Rh6Al2B [Fm-3m], (111) surface, 9.0 Å film by PBEsol → surface energy 2.2 J/m2
(11-20) Ag2GaSc4Zn surface [No. 166], 4.7 Å thin film by MACE-MPA-0 (machine-learned potential) → surface energy 1.1 J/m2
(10-10) CaGa4NiPd2 surface [No. 166], 4.8 Å thin film by HISS (remark: doubtful: it includes the strain energy of another functional's geometry) → surface energy 1.1 J/m2
CoCu [P4/nmm], (100) surface, 7.1 Å film by MACE-MPA-0 (machine-learned potential) → surface energy 1.8 J/m2
(010) O2SrZn surface [No. 62], 6.6 Å thin film by HSE06 → surface energy 0.9 J/m2
(110) Al3CuRu surface [No. 107], 6.6 Å thin film by PET-OMat-S (machine-learned potential) → surface energy 1.2 J/m2
Ta4Mo3 [C2/m], (100) surface, 5.1 Å film by PBEsol → surface energy 3.2 J/m2
(110) GeN2Zn surface [No. 122], 4.8 Å thin film by WC (remark: doubtful: it includes the strain energy of another functional's geometry) → surface energy 1.9 J/m2
(010) AgAl5Co2Cu2 surface [No. 8], 6.0 Å thin film by HSE06 (remark: doubtful: it includes the strain energy of another functional's geometry) → surface energy 1.6 J/m2
(110) Al2NiPt surface [No. 225], 10.5 Å thin film by LDA (remark: doubtful: it includes the strain energy of another functional's geometry) → surface energy 1.6 J/m2
Pd2GeSi [P4mm], (110) surface, 14.5 Å film by HISS (remark: doubtful: it includes the strain energy of another functional's geometry) → surface energy 0.8 J/m2
(010) KO6Pb2Ru surface [No. 14], 12.5 Å thin film by PBEsol → surface energy 0.3 J/m2
YScCS [R3m], (11-20) surface, 5.3 Å film by HSE06 (remark: doubtful: it includes the strain energy of another functional's geometry) → surface energy 1.9 J/m2
AuAlS2 [P2/c], (110) surface, 12.6 Å film by optPBE-vdW (remark: doubtful: it includes the strain energy of another functional's geometry) → surface energy 0.7 J/m2
(100) GaIr2SiY surface [No. 129], 10.2 Å thin film by PET-OMat-S (machine-learned potential) → surface energy 1.5 J/m2
(11-20) In6Ni3Pd surface [No. 156], 6.6 Å thin film by PBEsol → surface energy 1.1 J/m2